Computed values

Rb2Sb2STe2Se (space group P1)
functional: GGA-PBEsol
formation energy: -0.56 eV per atom

MgLaPdAg (space group R3m)
functional: HSE06 hybrid DFT
remark: doubtful: it includes the strain energy of another functional's geometry
formation energy: -0.59 eV per atom

Ta2GaC (space group R3m)
functional: HSE06 hybrid DFT
formation energy: -0.65 eV per atom

InAl3As2SbP (space group Pm)
functional: GGA-PBEsol
formation energy: -0.28 eV per atom

Cs3RbPb4Br12 (space group Pm)
functional: MACE-MPA-0 (machine-learned potential)
formation energy: -1.47 eV per atom

MgTaGe (space group P4/nmm)
functional: PET-OMAD-S (machine-learned potential)
formation energy: -0.29 eV per atom

Ba2CuPtGe6 (space group Amm2)
functional: r2SCAN meta-GGA
formation energy: -0.52 eV per atom

Mo2Ge (space group P-31m)
functional: r2SCAN meta-GGA
formation energy: 0.40 eV per atom

TiMoSb (space group I4mm)
functional: RPA@r2SCAN
formation energy: -0.22 eV per atom

HfZnCuAl (space group F-43m)
functional: r2SCAN meta-GGA
formation energy: -0.22 eV per atom

Ti4C (space group I41/amd)
functional: DFT-LDA
remark: doubtful: it includes the strain energy of another functional's geometry
formation energy: -0.29 eV per atom

Sr6Te4SSe (space group C2/m)
functional: GGA-PBEsol
formation energy: -1.85 eV per atom

Cs4Cu4Te3Se (space group Cm)
functional: GGA-PBEsol
formation energy: -0.57 eV per atom

Pd2CuAs (space group Fm-3m)
functional: PET-OMat-S (machine-learned potential)
formation energy: -0.21 eV per atom

LiC2S2 (space group C2/m)
functional: r2SCAN+D3(BJ)
formation energy: -0.19 eV per atom

AlAsO4 (space group Cmcm)
functional: PBEsol+D3(BJ)
remark: doubtful: it includes the strain energy of another functional's geometry
formation energy: -1.97 eV per atom
experiment: AlAsO4 (P3121): formation enthalpy -1431.1 kJ/mol, or -2.4721 eV/atom (298.15 K)

CaCu4P2 (space group R-3m)
functional: HSE06 hybrid DFT
formation energy: -0.50 eV per atom

Hf3TiMo2Pt2 (space group I4mm)
functional: GGA-PBEsol
formation energy: -0.61 eV per atom

Sc2Cl2IBr3 (space group P1)
functional: r2SCAN+D3(BJ)
formation energy: -2.20 eV per atom

PbSn3Se4 (space group Cmmm)
functional: revTPSS
formation energy: -0.52 eV per atom

NaLi2N (space group I-4m2)
functional: WC
formation energy: -0.30 eV per atom

Ta2GeSi3 (space group Amm2)
functional: HSE06 hybrid DFT
remark: doubtful: it includes the strain energy of another functional's geometry
formation energy: -0.38 eV per atom

CaCo2SiGa (space group I4mm)
functional: DFT-LDA
remark: doubtful: it includes the strain energy of another functional's geometry
formation energy: -0.54 eV per atom

NbRu (space group Pmmn)
functional: TM
formation energy: 0.08 eV per atom